Simulation summary

orthorhombic GaAlP2 (Pmc21, no. 26) / DFT (LDA) (remark: doubtful) / mean electron effective mass: 0.30 m_e
monoclinic ScSbSeTe2 (P21/m, no. 11), (001) in-plane biaxial strain of -3% / r²SCAN+D3(BJ) / mean electron effective mass: 0.63 m_e